{"compound": "amorphous InGaZnO4 of low density (5.53 g/cm³)", "system": "O atom (neighbours Ga at 1.89 Å (which has 4 O), Zn at 1.99 Å (4 O), Ga at 2.10 Å (4 O), In at 2.25 Å (5 O); 2.25 Å from the defect) at an O vacancy (charge +1; the missing O was bonded to 1 In, 1 Ga and 2 Zn; nearest metals Ga at 1.8 Å, Zn at 2.0 Å, In at 2.3 Å, Zn at 2.6 Å and Ga at 3.5 Å)", "method": "r2SCAN", "remark": "a learned potential made the glass; this form is never the stable one in HSE06", "l = 0 component of the spin population in the atom's PAW augmentation sphere [electrons]": 0.007, "spin-up minus spin-down p occupancy of the atom's PAW sphere [electrons]": 0.039}